Computed values

Within HSE06, a (100) slab of PtAu4Ag4 (I4/mmm) (8.5 Å film) is found to have a work function φ of 4.27 eV. Within HSE06, a (001) slab of Ta10W (C2/m) (12.3 Å film) is found to have a work function φ of 3.88 eV.